First-principles data

1. orthorhombic YScS$_{3}$ (Pnma): r2SCAN meta-GGA (remark: the crystal is unstable) energy to release solid elemental sulfur 1.90 eV per S atom
2. tetragonal Na$_{4}$SnS$_{4}$ (P-42$_{1}$c): r²SCAN+rVV10 energy to release solid elemental sulfur 1.37 eV per S atom, first-step mass loss due to S release 18.9 %
3. Zn2In2S5 (P63mc): r²SCAN+rVV10 (remark: the crystal is unstable) energy to release solid elemental sulfur 0.33 eV per S atom
4. trigonal CaAl$_{3}$GeS$_{5}$ (P-3m1): r2SCAN meta-GGA (remark: the crystal is unstable) energy to release solid elemental sulfur 1.93 eV per S atom
5. tetragonal BaLa$_{2}$S$_{4}$ (I-42d): r²SCAN+rVV10 energy to release solid elemental sulfur 2.91 eV per S atom, first-step mass loss due to S release 5.9 %
6. orthorhombic LaLuS$_{3}$ (Cmcm): r2SCAN meta-GGA energy to release solid elemental sulfur 2.59 eV per S atom, first-step mass loss due to S release 2.0 %
7. monoclinic K$_{2}$SnS$_{2}$ (P2$_{1}$/m): r²SCAN+rVV10 (remark: the crystal is unstable) energy to release solid elemental sulfur 0.43 eV per S atom
8. rhombohedral ScInS$_{2}$ (R-3m): r²SCAN+rVV10 (remark: the crystal is unstable) energy to release solid elemental sulfur 1.04 eV per S atom
9. tetragonal AcTh$_{2}$PS$_{4}$ (I4/mcm): r²SCAN+rVV10 (remark: the crystal is unstable) energy to release solid elemental sulfur 0.40 eV per S atom